Simulation summary

Task: estimate the PET-MAD-S 1.6 (machine-learned potential) result for beta-silicon carbide (+1% strain applied along the [110] axis).
Answer: strain-induced change in total energy 1.274 meV per atom and uniaxial stress (+ tensile, − compressive) 4.026 GPa